{"compound": "clean (010) face of orthorhombic NiSi (Pnma, shortest axis b)", "system": "Ni atom (in C3NiO3; bonded to 3 C, and to Si and 2 Ni of the surface) of reacted Ni(CO)4 (split into C3NiO3 (on Ni and Si) and CO (on Ni)), θ = 0.89 nm⁻²", "method": "RPBE ΔSCF on r2SCAN+rVV10 geometries", "remark": "its lab check passed, but had no case like this; the thin slab distorts; the surface is metastable, as it has a lower form; other products may be lower; less sure for a transition metal in a compound", "EB(Ni 2p3/2) − EB(substrate Ni 2p3/2) [eV]": 0.48}